Computed values

Au3GaSb2 in I4/mmm / SG4 / density of states within about 0.2 eV of the Fermi energy 0.380 states/eV per atom
sodium cyanide phase III / HSE06+BSE / Eb^exc of the direct-exciton ground state 2.779 eV / optical gap (lowest bright exciton) 4.184 eV / refractive index at 589 nm including excitonic effects 1.648 [expt.: NaCN (B1, Fm-3m): refractive index 1.452 (at 589 nm)]
Mg3Zr2TiN6 in C2/m / AM05 / calculated minimum direct energy gap 1.295 eV
Ba5Ga in P4/mmm / PBEsol / bulk modulus 11 GPa
SrZnIn in C2/m / r2SCAN / density of states within about 0.4 eV of the Fermi energy 0.470 states/eV per atom / highest Gamma-point phonon wavenumber of the calculated cell 160.3 cm⁻¹
Ga2Al5As5P2 in R3m / RS-DDH / calculated minimum direct energy gap 2.069 eV
RbLi2BiBr3Cl3 in P1 / HISS / calculated minimum direct energy gap 4.865 eV
PdNi2AgSn2 in Cmmm, +0.8% biaxial strain in the (100) plane / AM05 / density of states within about 0.2 eV of the Fermi energy 0.503 states/eV per atom / total energy per atom referenced to zero strain 1.033 meV atom⁻¹ / average of the two in-plane principal stresses (tension taken as positive) 1.203 GPa